Formula	Symmetry	Case	Theory	Theoretical widest gap near the Fermi level [eV]	Theoretical gap between filled and empty levels [eV]	experiment
K2Te	Immm	Bi substituting for Te, under +1% of biaxial strain in the (110) plane, 1 in 8	LAK	0.681	0.494	-
Mg8S4Se3Te	P3m1	-	HSE06@PBE	2.090	2.090	-
MnHfO₃	R3c, #161	gallium dopant on a manganese site (Ga(Mn)), sublattice concentration 1/8	DFT-PBE	0.806	0.283	-
Mg2ZnS3	Immm	-	HSE06@PBE	2.383	2.383	-
alpha-Bi₂SeO₅	-	-	PBEsol+D3(BJ)	2.652	2.652	-
rutile SnO2	P42/mnm	-	DFT (LDA)	0.659	0.659	band gap = 3.6 eV (tetragonal)
4H-zinc sulfide	-	-	PBE0	3.991	3.991	band gap = 3.85 eV (4H)
zinc-blende GaP	F-43m	In substituting for Ga, 1 in 16	HSE06@PBE	2.258	2.258	undoped GaP (zincblende, F-43m): band gap = 2.25 eV (300 K)